DFT results

Crystal  System  Theory  Remark  Result
bare ruthenium(0001)  reaction [C5H6O2]H* + CoCp2 → [C5H6O2]Co(C5H5)* + CpH (CoCp2 = bis(cyclopentadienyl)cobalt) at a full inhibitor layer of acetylacetone (enol) (bound by Hacac → C5H7O2* + ½ H2; 2.5 per nm²), less one molecule per cell,, at a gas pressure of 10 Pa, in a 1.57 nm² simulation cell  transition-state theory on optB88-vdW//r2SCAN+rVV10  not checked against measurements; a structure isn't fully relaxed; from a constrained structure, not a true saddle; with estimated vibrations  log10 of the rate constant of the reaction from the adsorbed state in s⁻¹ (250 °C) -14.6
OH-covered m-HfO2(-111) (terminal hydroxyls: 2.3 nm⁻², bridging hydroxyls: 2.3 nm⁻²)  reaction O-H* + Ru(tmm)(CO)3 → O-Ru(CO)3(tmm·H)* (Ru(tmm)(CO)3 = tricarbonyl(trimethylenemethane)ruthenium), at a gas pressure of 10 Pa, in a 1.31 nm² simulation cell  transition-state theory on ωB97M-V//r2SCAN+rVV10  r2SCAN+rVV10 missed its lab check on sticking probabilities; a lower path may exist; the adsorbed and transition states count from slightly different forms of the surface; the reference surface relaxed to a lower form; the surface rearranged as it relaxed; with estimated vibrations  log10 of the rate constant of the reaction from the adsorbed state in s⁻¹ (250 °C) -3.4
wurtzite CoO(0001) with 5.7 bridging OH per nm² (a model of native cobalt oxide)  reaction [C4H9S]* + Ru(tmm)(CO)3 → [C4H9S]Ru(tmm)(CO)2* + CO (Ru(tmm)(CO)3 = tricarbonyl(trimethylenemethane)ruthenium) at a full inhibitor layer of butanethiol (bound by BuSH + OH* → C4H9S* + H2O; 5.7 per nm²), less one molecule per cell,, at a gas pressure of 10 Pa, in a 1.40 nm² simulation cell  transition-state theory on HSE06-D3(BJ)//r2SCAN+rVV10  not checked against measurements; from a constrained structure, not a true saddle; with estimated vibrations  log10 of the rate constant of the reaction from the adsorbed state in s⁻¹ (250 °C) -29.8
native W oxide modelled as amorphous WO3 at an OH density of 4.1 nm⁻², after the reaction O-H* + MoO2Br2 → O-MoO2Br* + HBr  reaction MoO2Br* + H2 → (MoO2Br·H2)* (with its H-H bond parted), at a gas pressure of 10 Pa, in a 1.46 nm² simulation cell  transition-state theory on HSE06-D3(BJ)//r2SCAN+rVV10  not checked against measurements; a spin crossing wasn't calculated; one patch of a glass that a learned potential made; the path was followed in a higher electronic state; with estimated vibrations  log10 of the rate constant of the reaction from the adsorbed state in s⁻¹ (250 °C) -7.0
amorphous Al2O3 with 7.2 OH per nm²  reaction GaCl3 → GaCl2* + Cl* at a full inhibitor layer of aniline (bound by aniline + OH* → C6H6N* + H2O; 4.5 per nm²), less one molecule per cell,, 1.11 nm² cell, gas at 10 Pa  transition-state theory on optB88-vdW//r2SCAN+rVV10  not checked against measurements; from a constrained structure, not a true saddle; one patch of a glass that a learned potential made; the slab has a lower form; the top may be a constrained point on the way into the layer; with estimated vibrations  log10 of the rate constant of the reaction from the adsorbed state in s⁻¹ (250 °C) 10.4
bare copper(111)  reaction Ru(tmm)(CO)3 → Ru(tmm)(CO)2* + CO* (Ru(tmm)(CO)3 = tricarbonyl(trimethylenemethane)ruthenium) at a full inhibitor layer of methanethiol (bound by MeSH → CH3S* + ½ H2; 6.1 per nm²), less one molecule per cell,, at a gas pressure of 10 Pa, in a 1.48 nm² simulation cell  transition-state theory on optB88-vdW//r2SCAN+rVV10  not checked against measurements; a spectator ligand has slipped on or left its metal; an unconfirmed saddle; the inhibitors move aside, over an unknown barrier; the top may be a constrained point on the way into the layer; with estimated vibrations  log10 of the rate constant of the reaction from the adsorbed state in s⁻¹ (250 °C) -7.5
methylated amorphous SiO2 (a model of SiOCH), with 2.8 Si-CH3 and 1.4 OH per nm², carrying the product of O-H* + Mo(cht)(CO)3 → O-Mo(CO)3(cht·H)*  reaction Mo(CO)3(cht·H)* + H2 → MoH(CO)3(cht·H)* + H* (with that H on an atom that held the fragment), 1.45 nm² cell, gas at 10 Pa  transition-state theory on HSE06-D3(BJ)//r2SCAN+rVV10  not checked against measurements; a higher saddle may lie on the way; one patch of a glass that a learned potential made; the precursor's own reaction is doubtful; the slab may have a lower form; with estimated vibrations  log10 of the rate constant of the reaction from the adsorbed state in s⁻¹ (250 °C) 0.9
Si(100)-(2×1), with one NH2 and one H on each dimer, and every NH2 on the same side of the row  reaction Si-H* + MoOCl4 → Si-(MoOCl4·H)*, 1.18 nm² cell, gas at 10 Pa  transition-state theory on HSE06-D3(BJ)//r2SCAN+rVV10  r2SCAN+rVV10 missed its lab check on sticking probabilities; an electron probably moves on adsorption; with estimated vibrations  log10 of the rate constant of the reaction from the adsorbed state in s⁻¹ (250 °C) 1.5
hydroxyl-covered hexagonal La2O3(0001) (OH coverage 10.0 nm⁻²)  reaction [C4H9S]* + HfCl4 → Cl* + [C4H9S]HfCl3 at a full inhibitor layer of butanethiol (bound by BuSH + OH* → C4H9S* + H2O; 5.8 per nm²), less one molecule per cell,, at a gas pressure of 10 Pa, in a 1.20 nm² simulation cell  transition-state theory on rev-vdW-DF2//r2SCAN+rVV10  not checked against measurements; from a constrained structure, not a true saddle; other bonds change too; the slab has a lower form; the surface has many forms, and lower ones may exist; the true top may be higher; with estimated vibrations  log10 of the rate constant of the reaction from the adsorbed state in s⁻¹ (250 °C) 0.9
product state of O-H* + Ru(dmpd)2 → O-Ru(dmpd)* + Hdmpd on amorphous Ta2O5 with 4.7 OH per nm²  reaction Ru(dmpd)* + H2 → RuH(dmpd)* + H* (with that H on an atom that held the fragment), at a gas pressure of 10 Pa, in a 1.27 nm² simulation cell  transition-state theory on HSE06-D3(BJ)//r2SCAN+rVV10  not checked against measurements; a lower path may exist; an unconfirmed saddle; one patch of a glass that a learned potential made; the adsorbed and transition states count from slightly different forms of the surface; the precursor's own reaction is doubtful; the slab has a lower form; with estimated vibrations  log10 of the rate constant of the reaction from the adsorbed state in s⁻¹ (250 °C) 2.4
bare TiN(100)  reaction [C7H8N]* + Ru(EtCp)2 → EtCp* + [C7H8N]Ru(EtCp) (Ru(EtCp)2 = bis(ethylcyclopentadienyl)ruthenium) at a full inhibitor layer of p-toluidine (bound by toluidine → C7H8N* + ½ H2; 5.6 per nm²), 1.78 nm² cell, gas at 10 Pa  transition-state theory on rev-vdW-DF2//r2SCAN+rVV10  not checked against measurements; a surface atom is drawn up, over an unknown barrier; an inhibitor lifts off the surface, over an unknown barrier; from a constrained structure, not a true saddle; its electronic state is in doubt; with estimated vibrations  log10 of the rate constant of the reaction from the adsorbed state in s⁻¹ (250 °C) -69.1
bare tungsten(110)  reaction [C6H6N]* + HfCl4 → Cl* + [C6H6N]HfCl3* at a full inhibitor layer of aniline (bound by aniline → C6H6N* + ½ H2; 2.7 per nm²), at a gas pressure of 10 Pa, in a 1.48 nm² simulation cell  transition-state theory on optB88-vdW//r2SCAN+rVV10  not checked against measurements; from a constrained structure, not a true saddle; with estimated vibrations  log10 of the rate constant of the reaction from the adsorbed state in s⁻¹ (250 °C) 11.4; log10 of the reverse rate constant in s⁻¹ (250 °C) 8.6; log10 of the forward rate per site in s⁻¹, ignoring the reverse reaction (250 °C) 3.6
bare Co(0001)  reaction MoCl5 → MoCl4* + Cl* at a full inhibitor layer of trimethoxy(propyl)silane (bound by Si(nPr)(OMe)3 → SiC6H15O3* + ½ H2; 1.4 per nm²), less one molecule per cell,, 1.47 nm² cell, gas at 10 Pa  transition-state theory on optB88-vdW//r2SCAN+rVV10  not checked against measurements; an unconfirmed saddle; its electronic state is in doubt; with estimated vibrations  log10 of the rate constant of the reaction from the adsorbed state in s⁻¹ (400 °C) 11.1
amorphous MoO3 with 4.1 OH per nm² (a model of molybdenum's native oxide)  reaction C6H11O* + H2 → C6H12O + H* at a full inhibitor layer of 3-hexyne (bound by hexyne + H* → C6H11*; 2.7 per nm²), 1.46 nm² cell, gas at 10 Pa  transition-state theory on rev-vdW-DF2//r2SCAN+rVV10  r2SCAN+rVV10 missed its lab check on layers' densities and losses; one patch of a glass that a learned potential made; with estimated vibrations  log10 of the rate constant of the reaction from the adsorbed state in s⁻¹ (250 °C) -8.9
hydroxylated wurtzite ZnO(0001), with 5.6 bridging OH per nm²  reaction MoO2Cl2 → MoO2Cl* + Cl* at a full inhibitor layer of aniline (bound by aniline + OH* → C6H6N* + H2O; 4.9 per nm²), less one molecule per cell,, 1.44 nm² cell, gas at 10 Pa  transition-state theory on optB88-vdW//r2SCAN+rVV10  not checked against measurements; from a constrained structure, not a true saddle; the polar slab has an unscreened field; the top may be a constrained point on the way into the layer; the top of the way in, as none of the reaction's own was located; with estimated vibrations  log10 of the rate constant of the reaction from the adsorbed state in s⁻¹ (400 °C) 9.0
Cl/NH-terminated β-Si3N4(0001) (6.0 Cl nm⁻², 6.0 NH nm⁻²)  reaction Cl* + MoF6 → F* + MoF5Cl, at a gas pressure of 10 Pa, in a 1.50 nm² simulation cell  transition-state theory on optB88-vdW//r2SCAN+rVV10  r2SCAN+rVV10 missed its lab check on sticking probabilities; with estimated vibrations  log10 of the rate constant of the reaction from the adsorbed state in s⁻¹ (250 °C) -5.7
H-terminated Si0.5Ge0.5(100)-(2×1) (one H per dimer atom)  reaction Si-H* + MoO2Cl2 → Si-Cl* + MoHO2Cl, at a gas pressure of 10 Pa, in a 1.22 nm² simulation cell  transition-state theory on rev-vdW-DF2//r2SCAN+rVV10  this method missed its lab check on sticking probabilities; one random arrangement of the alloy; with estimated vibrations  log10 of the rate constant of the reaction from the adsorbed state in s⁻¹ (250 °C) 4.0
bare molybdenum(110)  reaction Si(NCO)4 → Si(NCO)3* + NCO* at a full inhibitor layer of aniline (bound by aniline → C6H6N* + ½ H2; 2.6 per nm²), at a gas pressure of 10 Pa, in a 1.54 nm² simulation cell  transition-state theory on optB88-vdW//r2SCAN+rVV10  not checked against measurements; an unconfirmed saddle; with estimated vibrations  log10 of the rate constant of the reaction from the adsorbed state in s⁻¹ (250 °C) -8.4
amorphous TiO2 surface with an OH density of 4.1 nm⁻²  reaction O-H* + Mo(C6H6)2 → O-Mo(C6H6)(C6H6·H)*, at a gas pressure of 10 Pa, in a 1.46 nm² simulation cell  transition-state theory on HSE06-D3(BJ)//r2SCAN+rVV10  r2SCAN+rVV10 missed its lab check on sticking probabilities; a lower path may exist; an electron probably moves on adsorption; one patch of a glass that a learned potential made; the adsorbed molecule is an ion; the path was followed in a higher electronic state; with estimated vibrations  log10 of the rate constant of the reaction from the adsorbed state in s⁻¹ (250 °C) -1.0
hydroxylated m-ZrO2(-111) surface (4.5 bridging OH/nm²)  reaction Ru(acac)3 → Ru(acac)2* + acac* (Ru(acac)3 = tris(acetylacetonato)ruthenium), at a gas pressure of 10 Pa, in a 1.33 nm² simulation cell  transition-state theory on optB88-vdW//r2SCAN+rVV10  r2SCAN+rVV10 missed its lab check on sticking probabilities; a lower, reacted state exists; with estimated vibrations  log10 of the rate constant of the reaction from the adsorbed state in s⁻¹ (250 °C) 3.4
bare C54-TiSi2(001)  reaction RuCpEt(CO)2 → C9H9O2Ru* + H* (by C-H scission; RuCpEt(CO)2 = dicarbonyl(cyclopentadienyl)(ethyl)ruthenium), 1.57 nm² cell, gas at 10 Pa  transition-state theory on rev-vdW-DF2//r2SCAN+rVV10  this method missed its lab check on sticking probabilities; a bond of the adsorbed molecule is much longer than in the gas; includes a rearrangement of the surface; the slab has a lower form  log10 of the rate constant of the reaction from the adsorbed state in s⁻¹ (250 °C) 7.1
non-crystalline RuO2 skin on Ru(0001) carrying 3.8 OH groups per nm² (native oxide of ruthenium, modelled)  reaction O-H* + Ru(EtCp)2 → O-Ru(EtCp)* + EtCpH (Ru(EtCp)2 = bis(ethylcyclopentadienyl)ruthenium) at a full inhibitor layer of aniline (bound by aniline + OH* → C6H6N* + H2O; 3.8 per nm²), less one molecule per cell,, at a gas pressure of 10 Pa, in a 1.57 nm² simulation cell  transition-state theory on optB88-vdW//r2SCAN+rVV10  not checked against measurements; its electronic state is in doubt; one patch of a glass that a learned potential made; with estimated vibrations  log10 of the rate constant of the reaction from the adsorbed state in s⁻¹ (250 °C) -8.5
bare NiSi(010), in the setting Pnma, whose b is the shortest axis  reaction Hf(NMe2)4 → C8H23HfN4* + H* (by C-H scission; Hf(NMe2)4 = tetrakis(dimethylamido)hafnium) at a full inhibitor layer of aniline (bound by aniline → C6H6N* + H*; 2.7 per nm²), less one molecule per cell,, 1.13 nm² cell, gas at 10 Pa  transition-state theory on rev-vdW-DF2//r2SCAN+rVV10  not checked against measurements; an unconfirmed saddle; the slab has a lower form; with estimated vibrations  log10 of the rate constant of the reaction from the adsorbed state in s⁻¹ (250 °C) -5.1